Calculated properties

When LaYAl2O6 (R32) ((10-10) plane strained biaxially by -0.75%) is calculated with MACE-MPA-0 (machine-learned potential), the volume is 10.7 Å³/atom.

When Ba2LaNbO6 (C2/m) is calculated with PBE, the computed band gap is 3.18 eV.